Relaxed structures from a DFT study of the reaction SiCl3* → SiCl2* + Cl* (further dissociation; following Si2Cl6 → SiCl3* + SiCl3*; the grafted Si is bonded to one O of the surface; SiCl3 = trichlorosilyl) on bare α-Al2O3(0001)

They can include metastable forms and reference structures, such as a clean host or a free molecule. Learned potentials proposed many of the starting structures, and made any amorphous part.

A slab (Al56Cl6O84Si2), relaxed in r2SCAN+rVV10 with the first 35 atoms held:
148
Lattice="12.5758 0 0 -6.2879 10.891 0 0 0 25" pbc="T T F"
Al 0.001 0 6
Al 8.085 1.556 6
Al 3.594 3.112 6
Al -0.897 4.668 6
Al 7.187 6.224 6
Al 2.696 7.78 6
Al -1.796 9.335 6
O 11.002 0.59 6.137
O 1.299 1.069 6.137
O 3.871 1.453 6.137
O 6.511 2.146 6.137
O 9.383 2.625 6.137
O -0.621 3.009 6.137
O 2.019 3.702 6.137
O 4.892 4.181 6.137
O 7.464 4.565 6.137
O -2.472 5.258 6.137
O 0.401 5.737 6.137
O 2.972 6.121 6.137
O 5.612 6.814 6.137
O -4.091 7.293 6.137
O -1.519 7.677 6.137
O 1.121 8.369 6.137
O 3.994 8.848 6.137
O 6.565 9.233 6.137
O -3.37 9.925 6.137
O -0.498 10.404 6.137
O 2.074 10.788 6.137
Al 5.39 1.038 7.002
Al 0.899 2.594 7.002
Al 8.984 4.149 7.002
Al 4.492 5.705 7.002
Al 0.001 7.261 7.002
Al -4.49 8.817 7.002
Al 3.594 10.373 7.002
Al 2.705 0.516 7.282
Al 10.78 2.074 7.263
Al 6.28 3.634 7.282
Al 1.806 5.189 7.282
Al -2.698 6.752 7.287
Al 5.39 8.293 7.283
Al 0.892 9.849 7.286
O 4.278 0.057 8.282
O 6.793 0.541 8.272
O 9.588 0.937 8.288
O -0.22 1.622 8.289
O 2.299 2.12 8.281
O 5.103 2.483 8.265
O 7.878 3.181 8.27
O 10.391 3.665 8.298
O 0.621 4.053 8.27
O 3.378 4.729 8.275
O 5.894 5.227 8.266
O 8.703 5.598 8.289
O -1.124 6.294 8.285
O 1.391 6.788 8.285
O 4.198 7.155 8.267
O 6.979 7.845 8.274
O -3.084 8.338 8.292
O -0.293 8.703 8.292
O 2.467 9.404 8.295
O 4.986 9.898 8.268
O -4.764 10.277 8.269
Al 8.051 1.554 9.115
Al -0.881 4.702 9.13
Al -6.266 10.866 9.125
Al 3.621 3.116 9.182
Al 7.17 6.229 9.172
Al 2.696 7.763 9.176
Al -1.795 9.339 9.21
Al 5.351 1.01 9.63
Al 0.982 2.598 9.578
Al 8.946 4.192 9.599
Al 4.485 5.701 9.605
Al -0.001 7.293 9.61
Al -4.469 8.799 9.619
Al 3.554 10.33 9.608
O 11.16 0.475 10.434
O 3.836 1.668 10.448
O 6.675 2.055 10.391
O -0.564 3.27 10.412
O 5.791 6.705 10.438
O 3.8 8.726 10.441
O 6.561 9.455 10.418
O 1.068 0.996 10.509
O 9.18 2.5 10.455
O 2.209 3.609 10.481
O 4.706 4.078 10.454
O 7.445 4.77 10.463
O -2.289 5.084 10.534
O 0.215 5.655 10.483
O 2.962 6.331 10.461
O 8.311 7.161 10.471
O -1.518 7.855 10.535
O 1.292 8.276 10.513
O -3.192 9.817 10.481
O -0.674 10.278 10.477
O 8.404 0.143 10.562
Al 10.826 2.12 10.91
Al 5.387 8.279 11.417
Al 2.73 0.514 11.519
Al 6.248 3.646 11.481
Al 1.845 5.18 11.485
Al -2.739 6.751 11.541
Al 0.893 9.861 11.58
Al 7.863 1.553 11.655
Al -0.869 4.705 11.703
Al 7.177 6.211 11.75
Al 2.692 7.788 11.749
Al 6.297 10.839 11.694
Al 3.632 3.101 11.775
Al -1.82 9.362 11.817
O 5.149 9.798 12.52
O 4.126 0.014 12.615
O 6.925 0.463 12.635
O -0.505 1.589 12.606
O 2.469 2.011 12.64
O 5.15 2.634 12.561
O 7.729 3.047 12.56
O 0.583 4.2 12.597
O 3.232 4.649 12.641
O 6.046 5.118 12.618
O 8.696 5.743 12.643
O 1.564 6.658 12.626
O 4.22 7.36 12.585
O 6.787 7.76 12.553
O -4.8 10.484 12.624
O 10.461 3.302 12.659
O -1.318 6.13 12.678
O -2.992 8.249 12.667
O -0.293 8.896 12.673
O 2.346 9.312 12.673
Al -0.021 7.236 12.784
Al 0.958 2.605 13.035
Al 4.506 5.729 13.073
Al -4.564 8.836 13.081
Al 8.867 4.14 13.184
Al 5.377 1.05 13.29
Al 3.728 9.953 13.468
Si 10.872 2.08 13.748
O 9.923 0.816 13.847
Cl -0.115 2.446 15.16
Cl 9.433 3.471 15.223
Si 4.855 8.574 15.34
Cl 7.061 8.869 15.349
Cl 5.354 1.148 15.422
Cl 4.747 6.363 15.362
Cl 4.539 8.894 17.348
